Simulation summary

With r²SCAN+rVV10, we obtain for AgBi15O8F32 in P1 a magnetization M of 0.00 μB per atom.

Calculations on Ba3 Nb2 O9 in No. 8 with r2SCAN meta-GGA yield a magnetization M of 0.00 μB per atom.

With r2SCAN meta-GGA, we obtain for N7 Sn8 Ti13 in No. 166 a magnetization M of 0.00 μB per atom.

Calculations on Cs8Ta7ReSi8S40 in P1 with HSEsol (remark: the magnetic order is undecided) yield a magnetization M of 0.03 μB per atom.

Calculations on Hg1 Li2 Sn1 Te4 in No. 82 with r2SCAN meta-GGA yield a magnetization M of 0.00 μB per atom.

With HSE06 hybrid DFT, we obtain for In1 O6 Tl3 in No. 146 a magnetization M of 0.00 μB per atom.

Calculations on Br1 Sb1 Y2 Zn1 in No. 166 with r2SCAN meta-GGA (remark: the magnetic order is undecided) yield a magnetization M of 0.05 μB per atom.

With HSE06 hybrid DFT, we obtain for LiMgNiZn3 in R3m a magnetization M of 0.00 μB per atom.